Simulation summary

MgZnGa in P63/mmc; r2SCAN+SOC; volume: 17 Å³/atom
BeHg₄Te₅ in I-4, #82, +1.6% biaxial strain parallel to (001); r²SCAN; E_strained − E_unstrained: 2.337 meV atom⁻¹; mean in-plane stress σ∥ (positive = tensile): 0.724 GPa